DFT results

crystal  symmetry  method  result  experiment
Rb$_4$SnO$_4$  P$\bar{4}$2$_1$c, No. 114  PBE  density 4.07 g/cm³; energy above competing phases 37 meV/atom; cohesive energy 3.50 eV/atom  -
Ca$_2$FeH$_6$  Fm$\bar{3}$m, No. 225  r2SCAN  density 2.77 g/cm³; energy above competing phases -157 meV/atom; cohesive energy 3.14 eV/atom  -
CsCl-type TlI  -  r2SCAN+rVV10  density 7.50 g/cm³; energy above competing phases 9 meV/atom; cohesive energy 2.62 eV/atom  density 7.45 g/cm³ (red cubic), cohesive energy 98.9 kcal/mol (CsCl type)
SrZrO$_3$  P4/mbm, No. 127  r2SCAN  density 5.40 g/cm³; energy above competing phases 17 meV/atom; cohesive energy 6.78 eV/atom  SrZrO3 (Pnma): density 5.48 g/cm³
TlAuSe  Pmma, No. 51  r2SCAN+rVV10  density 9.77 g/cm³; cohesive energy 3.23 eV/atom  -
Ra$_2$BaI$_6$  P$\bar{3}$m1, No. 164  r2SCAN+rVV10  density 5.12 g/cm³; energy above competing phases 34 meV/atom; cohesive energy 3.63 eV/atom  -
ZrNi$_9$Si$_4$  I4/mcm, No. 140  r2SCAN  density 7.41 g/cm³; cohesive energy 5.24 eV/atom; states at Fermi level 0.655 per eV per atom  -
LiBaMnAs$_2$  I$\bar{4}$m2, No. 119  r2SCAN  density 5.07 g/cm³; energy above competing phases 45 meV/atom; cohesive energy 3.48 eV/atom; states at Fermi level 0.23 per eV per atom  -
NaGd2IrS2  P-3m1  r2SCAN  density 7.10 g/cm³; energy above competing phases 156 meV/atom; cohesive energy 5.20 eV/atom  -
Mn$_2$NiRh  P4/mmm, No. 123  r2SCAN  density 8.50 g/cm³; energy above competing phases -17 meV/atom; cohesive energy 4.52 eV/atom; states at Fermi level 0.26 per eV per atom  -
Cs$_3$CuI$_2$F$_3$  P$\bar{1}$, No. 2  r2SCAN  density 4.10 g/cm³; energy above competing phases 47 meV/atom; cohesive energy 3.28 eV/atom  -
Lu4Zr3O12  P-1  r2SCAN  density 8.00 g/cm³; energy above competing phases -18 meV/atom; cohesive energy 7.43 eV/atom  -
CuIn$_5$Po$_8$  P$\bar{4}$2m, No. 111  r2SCAN+rVV10  density 7.44 g/cm³; energy above competing phases 12 meV/atom  -
NdFeO3  Pnma  r2SCAN+U  density 6.90 g/cm³; energy above competing phases -38 meV/atom  density 7.01 g/cm³ (orthorhombic)
CdCl2-type MnCl$_2$  -  r2SCAN  density 2.92 g/cm³; energy above competing phases -418 meV/atom; cohesive energy 3.56 eV/atom  density 2.98 g/cm³ (scacchite, specific gravity), cohesive energy 3.5 eV per atom (heats of formation)
Rb$_3$NiO$_2$(O$_2$)$_2$  P$\bar{1}$, No. 2  r2SCAN+U  density 3.41 g/cm³; energy above competing phases 31 meV/atom  -
LiNiO$_2$  C2/m, No. 12  r2SCAN+U+rVV10  density 5.00 g/cm³; energy above competing phases 61 meV/atom; states at Fermi level 0.22 per eV per atom  LiNiO2 (R-3m): density 4.8 g/cm³
SiIF₅  Cm  r2SCAN+rVV10  density 3.24 g/cm³; energy above competing phases 132 meV/atom; cohesive energy 4.12 eV/atom  -
Ga$_2$Au$_4$Ce  #139  r2SCAN  density 13.22 g/cm³; energy above competing phases 57 meV/atom; cohesive energy 3.81 eV/atom; states at Fermi level 0.34 per eV per atom  -
Sc4MgH6  I4/mmm  r2SCAN  density 2.72 g/cm³; energy above competing phases 8 meV/atom; cohesive energy 3.51 eV/atom; states at Fermi level 0.29 per eV per atom  -
half-Heusler HfIrAs  F$\bar{4}$3m, No. 216  r2SCAN  density 13.05 g/cm³; energy above competing phases -50 meV/atom; cohesive energy 6.45 eV/atom; states at Fermi level 0.01 per eV per atom  -
LiAg$_3$Bi$_2$O$_6$  C2, No. 5  r2SCAN  density 7.47 g/cm³; energy above competing phases 17 meV/atom; cohesive energy 3.53 eV/atom  -
Sc$_2$ZrAs$_2$Se$_2$  P2$_1$/m, No. 11  r2SCAN+rVV10  density 5.11 g/cm³; energy above competing phases 59 meV/atom; cohesive energy 5.30 eV/atom; states at Fermi level 0.10 per eV per atom  -
EuBe2Ge2  I4/mmm  r2SCAN  density 6.40 g/cm³; cohesive energy 3.86 eV/atom; states at Fermi level 0.23 per eV per atom  -